DFT results

[WC] Nb₄Pt (Fmmm, no. 69): near-Fermi-level density of states (DOS, window half-width ≈ 0.4 eV) = 1.026 states/eV per atom
[r2SCAN] Cs₂TaF₄ (Fmmm, no. 69): density = 6.226 g/cm3, average nearest-neighbor distance ⟨d_NN⟩ = 2.420 Å, lattice parameter a = 6.104 Å, lattice parameter b = 6.108 Å, c lattice constant = 14.96 Å, ⟨d_NN⟩ (Ta site, 6-fold coordination) = 2.165 Å
[SevenNet-l3i5 (machine-learned potential)] FeRh₃Al₂ (P4/mmm, no. 123), +3% uniaxial strain parallel to [100]: lowest optical-branch frequency at the BZ center (negative for an imaginary mode) = 84.66 cm-1
[PBEsol] TiTaNb2N4 (P4mm) (remark: without LO-TO splitting): maximum zone-center phonon frequency (no LO-TO splitting) = 622 cm-1